Crystal, Case, Theory, Remark, Core-level Hf 4f7/2 binding-energy shift (relative to the substrate's own line) [eV], Initial-state part of the Hf 4f7/2 shift (relative to the substrate's own line) [eV], Final-state (screening) part of the Hf 4f7/2 shift (relative to the substrate's own line) [eV]
amorphous HfO2 with 6.7 OH per nm², "Hf atom (in C4H13HfN2O; bonded to 2 N and O, and to 2 O of the surface) of the adsorbed product of the step O-Hf(NMe2)3* + H2O → O-Hf(NMe2)2(OH)* + HNMe2 (earlier: Hf(NMe2)4 binds at O-H and loses NMe2 as HNMe2), coverage 0.84 per nm²", r2SCAN ΔSCF on r2SCAN+rVV10 geometries, "its lab check passed, but had no case like this; one small patch, and a learned potential made the glass; the product may have lower forms; less sure for a transition metal in a compound", -0.23, -0.46, 0.23